Calculated properties

1. bare Si(100), with buckled dimers (p(2×2)), one impact of a neutral 5 eV F atom, incident along the normal, on a line that passes 1.79 Å from Si at the top and 0.84 Å from Si 1.4 Å below the top, slab at 0 K: r2SCAN molecular dynamics (remark: one trajectory, not a mean) greatest depth of the F (below the host's highest atom, negative above it) 2.75 Å, closest approach of the projectile to any Si atom 1.45 Å